Calculated properties

amorphous InGaZnO4 of low density (4.75 g/cm³), O atom (neighbours Ga at 1.83 Å (which has 3 O), Ga at 1.91 Å (4 O), In at 2.17 Å (5 O); 3.24 Å from the defect) at an O vacancy (charge +1; the missing O was bonded to 1 In and 1 Ga; nearest metals Ga at 1.9 Å, In at 1.9 Å, In at 3.2 Å, Zn at 3.5 Å and Zn at 3.9 Å) by HSE06 on r2SCAN geometries (remark: not checked against measurements; a learned potential made the glass; this form is never the stable one in HSE06) → isotropic ¹⁷O hyperfine coupling -40.4 MHz, principal ¹⁷O hyperfine value (smallest in size) -29.3 MHz, principal ¹⁷O hyperfine value (middle in size) -30.0 MHz, principal ¹⁷O hyperfine value (largest in size) -62.1 MHz